First-principles data

intermediate in the gas-phase ligand-exchange reaction CoCl$_{2}$ + SiH$_{2}$Cl$_{2}$ → CoHCl + SiHCl$_{3}$, quartet, with both the old and the new bonds, off the path
functional: ωB97M-V//ωB97X-D3(BJ)
remark: not checked against measurements
enthalpy minus the summed enthalpies of the isolated reactants, all at 298 K: 41.6 kJ/mol

hydroxylated ($\bar{1}$11) face of monoclinic-phase ZrO$_{2}$ bearing 4.5 bridging OH groups per square nanometer, surface O atom (bonded to 2 Zr, and to Zr of the adsorbate; 0.3 Å below the adsorbate-free surface's top heavy atom) beside the adsorbed product of the step O-H* + (O)2Zr(NMe2)2* → (O)3Zr(NMe2)* + HNMe2 (earlier: Zr(NMe2)4 binds at O-H and loses NMe2 as HNMe2, then the grafted group loses NMe2 as HNMe2 to another O-H), adsorption density 0.75 nm⁻²
functional: r2SCAN ΔSCF on r2SCAN+rVV10 geometries
remark: its lab check passed, but had no case like this; the product may have lower forms
E$_{B}$(O 1s) (adsorbate-free surface E$_{vac}$ = 0, calibrated to one experimental line): 534.43 eV
O 1s chemical shift referenced to the substrate's own O 1s line: -0.23 eV
O 1s initial-state shift vs. the substrate line: -0.23 eV
final-state contribution to the O 1s core-level shift relative to the substrate peak: 0.00 eV